First-principles data

r2SCAN+rVV10 predicts that Co2AsTe2 (P63/mmc) has a density of 7.85 g/cm³, an energy above competing phases of 43 meV/atom, a cohesive energy of 3.78 eV/atom and a states at Fermi level of 0.47 per eV per atom.

r2SCAN predicts that ZrMoMn (Imma) has a density of 7.90 g/cm³, an energy above competing phases of 43 meV/atom, a cohesive energy of 4.95 eV/atom and a states at Fermi level of 0.69 per eV per atom.

r2SCAN gives Sr2SbCl (R-3m) a density of 3.96 g/cm³, an energy above competing phases of 94 meV/atom and a cohesive energy of 3.67 eV/atom.

r2SCAN gives Hf6In2N (P-3m1) a density of 12.43 g/cm³, an energy above competing phases of 37 meV/atom, a cohesive energy of 5.89 eV/atom and a states at Fermi level of 0.62 per eV per atom.

r2SCAN gives Fe2Pd (Fd-3m) a density of 9.27 g/cm³, an energy above competing phases of 65 meV/atom, a cohesive energy of 4.49 eV/atom and a states at Fermi level of 0.48 per eV per atom.

r2SCAN gives YB4 (P4/mbm) a density of 4.33 g/cm³, an energy above competing phases of -115 meV/atom, a cohesive energy of 6.42 eV/atom and a states at Fermi level of 0.10 per eV per atom. Measurements on it find a density of 4.32 g/cm³ (tetragonal, calculated from the unit cell).

r2SCAN+U predicts that Bi2Cu5B4O14 (P-1) has a density of 5.61 g/cm³ and an energy above competing phases of 13 meV/atom.

r2SCAN predicts that MgCrO4 (Cmcm) has a density of 3.22 g/cm³, an energy above competing phases of -82 meV/atom and a cohesive energy of 5.04 eV/atom.

r2SCAN gives BaPdPtSb2 (I4/mmm) a density of 9.18 g/cm³, an energy above competing phases of 8 meV/atom, a cohesive energy of 4.26 eV/atom and a states at Fermi level of 0.37 per eV per atom.

r2SCAN+rVV10 gives Ga4SnSb2Te (I-4) a density of 5.51 g/cm³, an energy above competing phases of 26 meV/atom and a cohesive energy of 3.14 eV/atom.

r2SCAN+rVV10 predicts that NaSrZrSbO6 (F-43m) has a density of 5.35 g/cm³, an energy above competing phases of 9 meV/atom and a cohesive energy of 5.64 eV/atom.

r2SCAN predicts that Ba2Si3O8 (P21/c) has a density of 3.95 g/cm³, an energy above competing phases of 0 meV/atom and a cohesive energy of 6.34 eV/atom. In experiments on Ba2Si3O8 (P21/c), the density is 3.93 g/cm³.

r2SCAN gives ZrMn4Si2 (P4_2/mnm) a density of 6.14 g/cm³, an energy above competing phases of 39 meV/atom, a cohesive energy of 4.44 eV/atom and a states at Fermi level of 0.49 per eV per atom.

r2SCAN+rVV10 gives SrHfN2 (P4/nmm) a density of 7.38 g/cm³, an energy above competing phases of 16 meV/atom and a cohesive energy of 6.24 eV/atom.

PBEsol predicts that Ni2AlGe3 (C222_1) has a density of 7.05 g/cm³, an energy above competing phases of -10 meV/atom and a states at Fermi level of 0.23 per eV per atom.

r2SCAN predicts that Sc4Hf3O12 (P-1) has a density of 6.83 g/cm³, an energy above competing phases of 16 meV/atom and a cohesive energy of 7.46 eV/atom.

r2SCAN+rVV10 predicts that rock-salt CaTe (Fm-3m) has a density of 4.36 g/cm³ and a cohesive energy of 4.29 eV/atom. In experiments on CaTe (Fm-3m), the density is 4.33 g/cm³ (B1) and the cohesive energy is 662 kJ/mol (heats of formation).

r2SCAN predicts that rock-salt LaAs (Fm-3m) has a density of 5.96 g/cm³, an energy above competing phases of -270 meV/atom and a cohesive energy of 5.24 eV/atom. As measured, it has a cohesive energy of 1039 kJ/mol (heats of formation).

r2SCAN gives Sr2Al2SiO7 (P2_1) a density of 3.79 g/cm³, an energy above competing phases of -22 meV/atom and a cohesive energy of 6.27 eV/atom.

r2SCAN predicts that Hf2Se (P6_3/mmc) has a density of 11.56 g/cm³, an energy above competing phases of -43 meV/atom, a cohesive energy of 6.02 eV/atom and a states at Fermi level of 0.35 per eV per atom.

r2SCAN gives TaMn2Pd9 (I4/mmm) a density of 11.48 g/cm³, an energy above competing phases of 51 meV/atom, a cohesive energy of 4.67 eV/atom and a states at Fermi level of 0.59 per eV per atom.

r2SCAN+rVV10 gives HgSbAs (R3m) a density of 7.66 g/cm³, an energy above competing phases of 75 meV/atom, a cohesive energy of 2.13 eV/atom and a states at Fermi level of 0.18 per eV per atom.

r2SCAN gives Rb3DyV2O8 (P-3m1) a density of 4.41 g/cm³ and an energy above competing phases of -29 meV/atom.

r2SCAN+rVV10 gives MgCdTeS (R3m) a density of 4.33 g/cm³, an energy above competing phases of 153 meV/atom and a cohesive energy of 3.14 eV/atom.

r2SCAN gives MnCo3Ge2 (P-3m1) (no spin) a density of 9.33 g/cm³, a cohesive energy of 3.98 eV/atom and a states at Fermi level of 1.201 per eV per atom.

r2SCAN gives CrB-type YCo (Cmcm) a density of 5.87 g/cm³, an energy above competing phases of 17 meV/atom, a cohesive energy of 4.52 eV/atom and a states at Fermi level of 0.26 per eV per atom.

r2SCAN predicts that rhombohedral YOF (R-3m) has a density of 5.23 g/cm³, an energy above competing phases of -27 meV/atom and a cohesive energy of 6.81 eV/atom. Experimentally, YOF (R-3m) has a density of 5.23 g/cm³ (rhombohedral, powder, X-ray density, X-ray diffraction).

r2SCAN gives Ba7ZrN6 (Pbcn) a density of 5.76 g/cm³, an energy above competing phases of 36 meV/atom and a cohesive energy of 4.33 eV/atom.

r2SCAN+U predicts that rutile-type CoF2 has a density of 4.59 g/cm³ and an energy above competing phases of -343 meV/atom. When it is measured, the density is 4.46 g/cm³ (298 K).

r2SCAN+rVV10 gives Mg2ZrN2 (P-3m1) a density of 4.10 g/cm³, an energy above competing phases of 97 meV/atom, a cohesive energy of 5.08 eV/atom and a states at Fermi level of 0.24 per eV per atom.

r2SCAN predicts that LaNi4In6 (I-42m) has a density of 8.20 g/cm³, an energy above competing phases of 2 meV/atom, a cohesive energy of 3.70 eV/atom and a states at Fermi level of 0.32 per eV per atom.

r2SCAN gives Ce4MgN5 (I4/mmm) a density of 7.11 g/cm³, an energy above competing phases of 30 meV/atom, a cohesive energy of 5.67 eV/atom and a states at Fermi level of 0.50 per eV per atom.